First-principles data

We ran r2SCAN with HSE06 band edges on the H_{P} defect in GaAl3P4 (space group P-43m) (ordered alloy, under the most favorable growth conditions for the defect, Δμ_H = -0.71 eV and Δμ_P = -1.05 eV relative to the elemental phases) (remark: the defect may not keep this charge in a larger cell; an unsure finite-size correction; not checked against measurements) and found that its ΔE_f(q = -3) with the Fermi energy at the VBM is 10.80 eV.